{"compound": "an extra Au atom in amorphous HfSiO4", "system": "charge +1, mean over cells", "method": "r²SCAN+rVV10 on r²SCAN geometries", "remark": "not checked against measurements; a learned potential made the glass; a lower path may be missing", "barrier to migrate 10 Å from its lowest site [eV]": 1.40}
{"compound": "O vacancy with 2 N in place of 2 O beside it near the interface of amorphous SiO2 on β-Ga2O3(-201)", "system": "interface 1, 1.0 Å deep in β-Ga2O3", "method": "r2SCAN meta-GGA", "remark": "one site in one model; one charge is only metastable; the same calculation in HSE06 missed its lab check", "transition level above valence band of β-Ga2O3 (-1/-2) [eV]": 3.18}
{"compound": "Si–O bond cleavage in Si(OSiH3)(OH)2-OSiH3 (a cluster model of SiO2) by H3PO4 in aqueous solution", "system": "cluster-continuum, 1 added explicit waters, etchant at 1 M, addition–elimination via an adduct", "method": "PBE0-D3(BJ)/SMD//B3LYP-D4", "remark": "this method missed its lab check", "Gibbs energy of the product complex relative to the separated reactants (25 °C) [kJ/mol]": 21.5}
{"compound": "amorphous mixed oxide of indium, gallium and zinc in the atomic proportions 5:1:6", "system": "Ga atom (bonded to 4 O; 3.29 Å from the defect) at an O vacancy holding one H (charge +1; as H on metal; the missing O was bonded to 2 In and 2 Zn; nearest metals Zn at 2.0 Å, In at 2.1 Å, In at 2.1 Å, Ga at 3.7 Å and Ga at 3.7 Å)", "method": "HSE06 on r²SCAN geometries", "remark": "such values missed their lab check; a learned potential made the glass; includes a lasting rearrangement of the glass", "quadrupole coupling C_Q of ⁷¹Ga [MHz]": -13.1}
{"compound": "AlOs", "space_group": "Pm-3m", "system": "iodine trapped by the osmium vacancy", "method": "r²SCAN+rVV10 on rescaled r²SCAN geometries", "remark": "not checked against measurements; the lowest interstitial has a host atom off its site, which may take a high barrier to reach; the small cell strains the interstitial, raising its energy", "log10 of the vacancies per host atom needed to trap half of the I (100 °C)": -102.3, "log10 of the vacancies per host atom needed to trap half of the I (400 °C)": -56.7, "log10 of the vacancies per host atom needed to trap half of the I (800 °C)": -35.5}
{"compound": "SnO2 with an amorphous structure", "system": "reaction Sn-O + HBr → Sn-Br + H-O of one molecule with one Sn-O bond, one bond chosen as representative, 2.05 Å long, coordination 6 O at the attacked Sn and 3 Sn at the leaving O, angles to the bond at that O 102° and 130°", "method": "transition-state theory on r²SCAN+rVV10", "remark": "not checked against measurements; a learned potential made the glass; other bonds change too; the search is unsure in glasses with a metal; includes a lasting rearrangement of the glass; no tunnelling or back reaction", "log10 of the rate per bond in s⁻¹ (in equilibrium with the gas at 1 bar, 400 °C)": -32.5, "log10 of the rate per bond in s⁻¹ (in equilibrium with the gas at 1 bar, 900 °C)": -16.4}
{"compound": "InP", "space_group": "F-43m", "system": "interstitial Li at the P core of the 30° Shockley partial, Burgers vector 1/6⟨112⟩, line along ⟨110⟩, glide plane (111), core structure: glide set, with its core atoms paired along the line, one defect per 16.7 Å of line", "method": "r2SCAN meta-GGA", "distance from Li to its nearest atom (in the bulk, charge +1) [Å]": 2.54, "Löwdin charge of Li (in the bulk, charge +1) [e]": 0.75}
{"compound": "ScAl", "space_group": "Pm-3m", "system": "free-standing 0.48 nm thick (110) film, 2 atomic layers", "method": "r2SCAN meta-GGA", "remark": "this method missed its lab check on elements' work functions", "work function [eV]": 3.33}